Computed values

* tetragonal RuPd in P4/mmm: PW91 (remark: doubtful: it includes the strain energy of another functional's geometry) formation energy per atom 0.26 eV atom⁻¹
* trigonal SnSTe in P3m1: r2SCAN+rVV10 (remark: doubtful: it includes the strain energy of another functional's geometry) formation energy per atom -0.26 eV atom⁻¹